Simulation summary

Task: estimate the r2SCAN meta-GGA result for monoclinic Nb4Zn in C2/m, #12.
Answer: electric field gradient (EFG) Vzz at zinc nuclei 3.41 ×10²¹ V/m², EFG asymmetry parameter η at the Zn site 0.59, modulus of the zinc nuclear quadrupole coupling e²Qq/h 10.1 MHz and frequency of the uppermost Zn NQR line 2.85 MHz

Q: What does r2SCAN meta-GGA give for CaLaPdSi2 in C2/m?
A: The modulus of the lanthanum nuclear quadrupole coupling e²Qq/h is 34.7 MHz, the frequency of the uppermost La NQR line is 7.29 MHz, the electric field gradient (EFG) Vzz at palladium nuclei is 16.6 ×10²¹ V/m², the EFG asymmetry parameter η at the Pd site is 0.16, the modulus of the palladium nuclear quadrupole coupling e²Qq/h is 264 MHz and the frequency of the uppermost Pd NQR line is 78.9 MHz.

Q: What does r2SCAN+U give for cubic Cs2KUCl6 in Fm-3m, #225?
A: The electron DOS effective mass is 0.32 m_e, the CB effective density of states at room temperature is 4.6e+18 cm⁻³, the energy separation to the next conduction band of the same spin is 0.19 eV, the energy separation to the opposite-spin conduction band minimum is 0.04 eV, the hole DOS mass mdh is 26 m_e and the effective density of states at the valence band edge at room temperature is 3.4e+21 cm⁻³.

Q: What does r2SCAN meta-GGA give for orthorhombic LaCuHf2N4 in Cmcm, #63?
A: The mean atomic volume is 12.7 Å³ per atom.

Task: estimate the r2SCAN meta-GGA result for ScPd9Ga2 in P4/mmm.
Answer: ωp 3.78 eV, r.m.s. Fermi speed 3.35 ×10⁵ m/s, figure of merit ρ0λ 13.3 ×10⁻¹⁶ Ω m², ħω_p,min 3.13 eV, largest intraband plasma frequency 4.07 eV and resistivity × MFP along the best axis 12.0 ×10⁻¹⁶ Ω m²

Task: estimate the r2SCAN meta-GGA result for orthorhombic Ba2PdPtIn4 in Amm2, #38.
Answer: electric field gradient (EFG) Vzz at palladium nuclei 7.44 ×10²¹ V/m², EFG asymmetry parameter η at the Pd site 0.01, modulus of the palladium nuclear quadrupole coupling e²Qq/h 119 MHz and frequency of the uppermost Pd NQR line 35.6 MHz

Task: estimate the r2SCAN meta-GGA result for Sc2ZrAl3 in Imma.
Answer: magnetic moment per atom 0.14 Bohr magnetons per atom

Q: What does r2SCAN meta-GGA give for Sc4SbP2 in Cmcm?
A: The colour parameter L* is 70, the colour parameter a* is -4, the CIE 1976 b* coordinate is -2 and the chroma C* is 4.

Q: What does r2SCAN meta-GGA give for monoclinic La5Zn5Ga2 in C2/m, #12?
A: The mean Bader effective charge QB of La is 1.24 e, the mean Bader effective charge QB of Zn is -0.84 e and the mean Bader effective charge QB of Ga is -0.99 e.

Q: What does r2SCAN meta-GGA give for monoclinic V4Mo3Cr2 in C2/m, #12?
A: The elastic constant C46 is -3.8 GPa.

Task: estimate the r2SCAN meta-GGA result for tetragonal PdCrTeO6 in P42nm, #102.
Answer: mean Bader effective charge QB of Pd 1.39 e, mean Bader effective charge QB of Cr 1.93 e, mean Bader effective charge QB of Te 3.38 e and mean Bader effective charge QB of O -1.12 e

Task: estimate the r2SCAN meta-GGA result for orthorhombic Ac2UO6 in Immm, #71.
Answer: mean atomic volume 15.2 Å³ per atom

Task: estimate the r2SCAN+rVV10 shifted to the HSE06 gap result for C22H16CuN10O6 in P-1.
Answer: refractive index in the long-wavelength limit 1.84, high-frequency dielectric constant ε∞ 3.40, index of refraction n for 589 nm light 1.90, zero-frequency electronic birefringence Δn(0) 0.461, birefringence at 589 nm 0.526 and Abbe's number 19

Task: estimate the r2SCAN meta-GGA result for orthorhombic Re3Ge7 in Cmcm, #63.
Answer: mean atomic volume 16.1 Å³ per atom

Q: What does r2SCAN meta-GGA give for tetragonal V2MnCo9 in P4/mmm, #123?
A: The ε2 at 3 eV excluding the intraband (Drude) term is 24 and the ε2 at 5 eV excluding the intraband (Drude) term is 6.1.

Task: estimate the r2SCAN meta-GGA result for Sr2InSn5 in Immm.
Answer: ωp 6.43 eV, r.m.s. Fermi speed 10.2 ×10⁵ m/s, figure of merit ρ0λ 12.8 ×10⁻¹⁶ Ω m², ħω_p,min 6.05 eV, largest intraband plasma frequency 7.06 eV and resistivity × MFP along the best axis 11.0 ×10⁻¹⁶ Ω m²

Q: What does r2SCAN meta-GGA give for trigonal La2H2TeSe in P-3m1, #164?
A: The modulus of the hydrogen nuclear quadrupole coupling e²Qq/h is 0.024 MHz, the frequency of the uppermost H NQR line is 0.018 MHz, the electric field gradient (EFG) Vzz at tellurium nuclei is 7.62 ×10²¹ V/m², the EFG asymmetry parameter η at the Te site is 0.00, the electric field gradient (EFG) Vzz at selenium nuclei is 2.37 ×10²¹ V/m² and the EFG asymmetry parameter η at the Se site is 0.00.

Q: What does r2SCAN+rVV10 give for C15H13ClN2O2S in P-1?
A: The electric field gradient (EFG) Vzz at sulfur nuclei is 20.3 ×10²¹ V/m², the EFG asymmetry parameter η at the S site is 0.89, the modulus of the sulfur nuclear quadrupole coupling e²Qq/h is 34.1 MHz, the frequency of the uppermost S NQR line is 19.2 MHz, the electric field gradient (EFG) Vzz at chlorine nuclei is 36.3 ×10²¹ V/m² and the EFG asymmetry parameter η at the Cl site is 0.19.

Q: What does r2SCAN meta-GGA give for tetragonal V4Cr3Pt in P4/mmm, #123?
A: The ωp is 3.17 eV, the r.m.s. Fermi speed is 2.84 ×10⁵ m/s, the figure of merit ρ0λ is 16.5 ×10⁻¹⁶ Ω m², the ħω_p,min is 3.12 eV, the largest intraband plasma frequency is 3.28 eV and the resistivity × MFP along the best axis is 15.6 ×10⁻¹⁶ Ω m².

Q: What does HSE06 hybrid DFT give for Tl2Ba2CuO6 in Cmce?
A: The calculated bandgap energy is 0.61 eV.

Q: What does r2SCAN meta-GGA give for LaZr2Fe9 in R-3m?
A: The magnetic moment per atom is 1.54 Bohr magnetons per atom.

Task: estimate the r2SCAN meta-GGA result for orthorhombic YCu4Al in Cmmm, #65.
Answer: Y 4d orbital occupancy per atom 2.3, Y 4d-band center vs. EF (occupied states) -2.44 eV, Cu 3d orbital occupancy per atom 9.7, Cu 3d-band center vs. EF (occupied states) -3.28 eV, Al 3p orbital occupancy per atom 2.8 and Al 3p-band center vs. EF (occupied states) -3.16 eV

Q: What does r2SCAN meta-GGA give for TlMnSe2 in R-3m?
A: The electric field gradient (EFG) Vzz at selenium nuclei is 0.08 ×10²¹ V/m² and the EFG asymmetry parameter η at the Se site is 0.00.

Q: What does r2SCAN+rVV10 give for monoclinic C11H15N3O3 in P21, #4?
A: The electron effective mass along a direction 2° from [100] is 4.3 m_e, the electron effective mass in a direction tilted 2 degrees from the perpendicular to the ab plane is 34 m_e and the electron effective mass along [010] is 44 m_e.

Task: estimate the r2SCAN meta-GGA result for hexagonal Fe3Sn2Ge in P6/mmm, #191.
Answer: R(450 nm) 48 %, R(550 nm) 53 %, R(633 nm) 52 % and R(650 nm) 52 %

Q: What does r2SCAN meta-GGA give for trigonal TlSb(AsO4)2 in P-3, #147?
A: The electron effective mass in the ab plane is 0.66 m_e and the conduction-band effective mass along c is 2.3 m_e.

Task: estimate the r2SCAN meta-GGA result for rhombohedral Y3MgCu8 in R3m, #160.
Answer: electric field gradient (EFG) Vzz at magnesium nuclei 0.07 ×10²¹ V/m², EFG asymmetry parameter η at the Mg site 0.00, modulus of the magnesium nuclear quadrupole coupling e²Qq/h 0.342 MHz and frequency of the uppermost Mg NQR line 0.103 MHz

Task: estimate the r2SCAN+U shifted to the HSE06 gap result for monoclinic CrV5O12 in C2, #5.
Answer: calculated absorption onset relative to the band gap 0.11 eV, direct absorption onset at α = 10 μm⁻¹ 2.48 eV, absorption coefficient at 589 nm from direct transitions 0.00 per μm and ideal PCE at 0.5 μm absorber thickness (direct transitions only) 17.8 %

Q: What does HSE06 hybrid DFT give for hexagonal WMo3Se8 in P-6m2, #187?
A: The calculated minimum direct band gap is 1.69 eV, the calculated band gap in the presence of spin-orbit coupling is 1.27 eV and the calculated smallest same-k valence-to-conduction gap with SOC is 1.37 eV.

Q: What does r2SCAN meta-GGA give for monoclinic Ba3RhZn3 in C2/m, #12?
A: The Fermi-level DOS projected onto Ba 5d orbitals (per eV per Ba atom) is 0.74, the Fermi-level DOS projected onto Rh 4d orbitals (per eV per Rh atom) is 0.39 and the Fermi-level DOS projected onto Zn 3d orbitals (per eV per Zn atom) is 0.006.

Q: What does r2SCAN+U give for cubic BaLaFeTiO6 in F-43m, #216?
A: The mean Bader atomic volume of barium is 19.8 Å³, the mean Bader atomic volume of lanthanum is 18.6 Å³, the mean Bader atomic volume of iron is 7.2 Å³, the mean Bader atomic volume of titanium is 6.6 Å³ and the mean Bader atomic volume of oxygen is 12.1 Å³.

Task: estimate the r2SCAN meta-GGA result for orthorhombic La7GdO12 in I212121, #24.
Answer: Pugh's ratio B/G 2.76, longitudinal elastic wave velocity (vl) 5.44 km s⁻¹, shear sound velocity 2.69 km s⁻¹, Debye-averaged speed of sound 3.02 km s⁻¹, ΘD 342 K and κ_min 0.87 W/(m·K)